DFT results

We ran r2SCAN+rVV10 on ScTaO3S [P4/nmm] and found that its crystal density is 7.30 g/cc, its energy above the convex hull of competing phases is 191 meV per atom and its E_coh is 6.87 eV per atom. When monoclinic Ga5InN4 [Cm] is calculated with r2SCAN, the crystal density is 6.24 g/cc, the energy above the convex hull of competing phases is 396 meV per atom and the E_coh is 3.70 eV per atom. We ran r2SCAN on orthorhombic AlGaAg2O4 [Pbcn] and found that its crystal density is 6.80 g/cc, its energy above the convex hull of competing phases is 5 meV per atom and its E_coh is 4.74 eV per atom. When monoclinic SrSb2Te4 [P2_1/m] (no spin) is calculated with r2SCAN, the crystal density is 5.37 g/cc and the E_coh is 2.90 eV per atom.